When LuTeI in Pmmn is calculated with HSE06+D3, the V/N is 34 Å3/atom.

We ran r2SCAN+rVV10 on CuHo₂Sb₄ in Pccm and found that its V/N is 24 Å3/atom.

When LaBiO2Cl2 in Pmma is calculated with r²SCAN, the V/N is 19 Å3/atom.

When ZnPtGe in R-3m is calculated with GGA-PBEsol, the V/N is 17 Å3/atom.